Calculated properties

compound; system; functional; remark; result
wurtzite ZnO with Mg on 33.3% of the cation sites; (0001) film at +2% biaxial strain, one quasi-random Zn32Mg16O48 cell, lowest unconstrained path found for polarization reversal in 48 formula units; r2SCAN+rVV10; not checked against measurements; switching barrier 51.4 meV per formula unit
polar orthorhombic (Pca21) ZrO2 with Al on 6.25% of the cation sites and Ta on 6.25% of the cation sites; unstressed, one Zr28Al2Ta2O64 SQS, +P to −P along the lowest unconstrained path located, 32 f.u. switched; r2SCAN+rVV10; "not checked against measurements; the saddle is unconfirmed"; switching barrier 10.7 meV per formula unit
HfO2 (polar orthorhombic, Pca2_1) co-doped with La on 6.25% and Y on 6.25% of cation sites, with charge-compensating vacancies on 3.12% of the O sublattice; cell relaxed to zero stress, single Hf28La2Y2O62 SQS, all units switched together through Pbcm, oxygen penetrating the cation planes; r2SCAN+rVV10; not checked against measurements; "switching barrier 164.6 meV per formula unit; energy of the reversed state relative to the start, with the dopants left in place -0.6 meV per formula unit; spontaneous polarization (half the charge switched along c) 71.0 μC/cm²"
Ti-doped polar orthorhombic Hf0.5Zr0.5O2 (Pca2₁) with Ti on 6.25% of cation sites; film orientation (111), biaxial strain -2%, one Hf15Zr15Ti2O64 SQS, switching path: uniform, polar ↔ spacer layer swap; r2SCAN+rVV10; not checked against measurements; "switching barrier 47.7 meV per formula unit; energy of the reversed state relative to the start, with the dopants left in place -0.3 meV per formula unit; spontaneous polarization (half the charge switched along c) 58.7 μC/cm²; spontaneous polarization (normal to the film) 35.0 μC/cm²"
polar orthorhombic (Pca21) Hf0.5Zr0.5O2 with Ga on 6.25% of the cation sites, Sc on 6.25% of the cation sites and compensating vacancies on 3.12% of the O sites; stress-free, one quasi-random Hf14Zr14Ga2Sc2O62 cell, lowest unconstrained path found for polarization reversal in 32 formula units; r2SCAN+rVV10; "not checked against measurements; a more distorted form of the stress-free polar phase is lower"; switching barrier 30.8 meV per formula unit
Hf0.5Zr0.5O2:Nd (Pca2₁, 12.5% cation-site substitution, 3.12% of O sites vacant for charge balance); cell relaxed to zero stress, single Hf14Zr14Nd4O62 SQS, all units switched together through Pbcm, oxygen penetrating the cation planes; GGA-PBEsol; not checked against measurements; "switching barrier 157.8 meV per formula unit; energy of the reversed state relative to the start, with the dopants left in place 27.3 meV per formula unit; spontaneous polarization (half the charge switched along c) 69.1 μC/cm²"
polar orthorhombic (Pca21) Hf0.5Zr0.5O2; (111) film at +3% biaxial strain, one quasi-random Hf16Zr16O64 cell, lowest unconstrained path found for polarization reversal in 32 formula units; r²SCAN; not checked against measurements; switching barrier 19.5 meV per formula unit
In-doped wurtzite GaN with In on 25% of cation sites; zero stress, one Ga36In12N48 SQS supercell, coherent switching path through the planar layered-hexagonal structure; r²SCAN; not checked against measurements; "switching barrier 444.8 meV per formula unit; energy of the reversed state relative to the start, with the dopants left in place 0.7 meV per formula unit; spontaneous polarization (half the charge switched along c) 125.5 μC/cm²"
wurtzite GaN with Lu on 16.7% of the cation sites; (0001) film at 0% biaxial strain, one quasi-random Ga40Lu8N48 cell, lowest unconstrained path found for polarization reversal in 48 formula units; GGA-PBEsol; not checked against measurements; switching barrier 95.2 meV per formula unit
polar orthorhombic (Pca21) HfO2 with Gd on 12.5% of the cation sites and Ta on 12.5% of the cation sites; no applied stress, Hf24Gd4Ta4O64 quasirandom supercell (one configuration), homogeneous reversal via polar-spacer layer interchange; HSE06 on r2SCAN+rVV10 geometries; "not checked against measurements; may be too low, as this method's own top may lie elsewhere; another path to the same state is lower"; switching barrier 24.7 meV per formula unit
polar orthorhombic (Pca21) ZrO2 with Ge on 6.25% of the cation sites; (001) film at +1% biaxial strain, one quasi-random Zr30Ge2O64 cell, uniform polarization reversal through the tetragonal structure; GGA-PBEsol; "not checked against measurements; the tetragonal structure is distorted"; "switching barrier 20.9 meV per formula unit; energy of the reversed state relative to the start, with the dopants left in place 9.2 meV per formula unit; spontaneous polarization (half the charge switched along c) 40.9 μC/cm²"
Hf0.5Zr0.5O2:Ca (Pca2₁, 9.38% cation-site substitution, 4.69% of O sites vacant for charge balance); cell relaxed to zero stress, single Zr15Hf14Ca3O61 SQS, all units switched together through Pbcm, oxygen penetrating the cation planes; HSE06 on r2SCAN+rVV10 geometries; "not checked against measurements; a more distorted form of the stress-free polar phase is lower"; switching barrier 144.6 meV per formula unit
vacancy-compensated 12.5 cation% Y-doped HfO2 in the polar Pca21 structure (3.12% of O sites vacant, layer-by-layer dopant filling of adjoining cation planes stacked along a); polar–spacer layer exchange pathway, uniform ferroelectric switching in a Hf28Y4O62 supercell at zero stress; HSE06 on r2SCAN+rVV10 geometries; not checked against measurements; switching barrier 60.0 meV per formula unit
HfO2:Er (Pca2₁, 12.5% cation-site substitution, 3.12% of O sites vacant for charge balance); no applied stress, Hf28Er4O62 quasirandom supercell (one configuration), homogeneous reversal via polar-spacer layer interchange; r2SCAN+rVV10; not checked against measurements; "switching barrier 50.3 meV per formula unit; energy of the reversed state relative to the start, with the dopants left in place 39.9 meV per formula unit; spontaneous polarization (half the charge switched along c) 43.8 μC/cm²"
HfO2:Sc (Pca2₁, 6.25% cation-site substitution, 1.56% of O sites vacant for charge balance); σ = 0, Hf30Sc2O63 SQS (one configuration), homogeneous P reversal through P4_2/nmc; r²SCAN; not checked against measurements; "switching barrier 67.4 meV per formula unit; energy of the reversed state relative to the start, with the dopants left in place 5.9 meV per formula unit; spontaneous polarization (half the charge switched along c) 48.7 μC/cm²"
wurtzite GaN with La on 8.33% of the cation sites; (0001) film at -2% biaxial strain, one quasi-random Ga44La4N48 cell, uniform polarization reversal through the layered hexagonal structure; r2SCAN+rVV10; not checked against measurements; "switching barrier 552.6 meV per formula unit; energy of the reversed state relative to the start, with the dopants left in place 0.8 meV per formula unit; spontaneous polarization (half the charge switched along c) 135.1 μC/cm²"